Crystal & Symmetry & Case & Functional & Ionization energy [eV] \\
\hline
Ga$_{2}$AlAs$_{3}$ & Imm2, orthorhombic & (0 1 0)-oriented surface, 18.3 Å thin film & PBE & 5.08 \\